Within r2SCAN+D3(BJ), a (010)-oriented surface of orthorhombic In$_{5}$NP$_{3}$As (Imm2) (6.1 Å film) is found to have an electron affinity χ of 4.63 eV.